Calculated properties

amorphous phase of In-Ga-Zn-O with 1:1:2 cation stoichiometry, Ga atom (with a share of the trapped electrons; neighbours O at 1.87, 1.91 and 1.94 Å; nearest metal Zn at 2.46 Å; 1.51 Å from the defect) at an O vacancy with one H 2.1 Å away (charge -1; as H on metal; the missing O was bonded to 1 Ga and 3 Zn; the metals nearest to the vacant site are Ga at 1.5 Å, Zn at 1.7 Å, Zn at 1.8 Å, Zn at 2.0 Å and Zn at 3.3 Å) / r2SCAN meta-GGA (remark: a learned potential made the glass; it may ionize in a larger cell; metals trap two of the electrons, and in HSE06 such forms are almost never as stable as charge +1) / change in s-orbital occupation in the atomic sphere relative to the same atom in the defect-free structure 0.10
amorphous gallium-zinc oxide (5:1 Ga:Zn), Zn atom (with a share of the trapped electrons; neighbours O at 2.00, 2.04 and 2.13 Å; nearest metal Ga at 2.60 Å; 1.6 Å from the defect) at an O vacancy (charge 0; the missing O was bonded to 1 Ga and 2 Zn; nearest metals Ga at 1.5 Å, Zn at 1.6 Å, Zn at 2.5 Å, Ga at 3.2 Å and Ga at 3.5 Å) / r2SCAN meta-GGA (remark: a learned potential made the glass) / change in s-orbital occupation in the atomic sphere relative to the same atom in the defect-free structure 0.06
amorphous indium-zinc oxide (1:1 In:Zn), In atom (with a share of the trapped electrons; neighbours O at 2.19, 2.23, 2.25, 2.36 and 2.62 Å; nearest metal Zn at 2.95 Å; 1.92 Å from the defect) at an O vacancy (charge 0; the missing O was bonded to 1 In and 3 Zn; nearest metals In at 1.9 Å, Zn at 2.0 Å, Zn at 2.3 Å, Zn at 2.4 Å and In at 2.9 Å) / r2SCAN meta-GGA (remark: a learned potential made the glass; it may ionize in a larger cell) / change in s-orbital occupation in the atomic sphere relative to the same atom in the defect-free structure 0.13
amorphous phase of In-Ga-Zn-O with 1:4:1 cation stoichiometry, In atom (with a share of the trapped electrons; neighbours O at 2.08, 2.17 and 2.19 Å; nearest metal Ga at 2.67 Å; 1.57 Å from the defect) at an O vacancy (charge 0; the missing O was bonded to 1 In, 1 Ga and 1 Zn; nearest metals Ga at 1.5 Å, In at 1.6 Å, Zn at 2.2 Å, Ga at 3.3 Å and Ga at 3.6 Å) / r2SCAN meta-GGA (remark: a learned potential made the glass) / change in s-orbital occupation in the atomic sphere relative to the same atom in the defect-free structure 0.16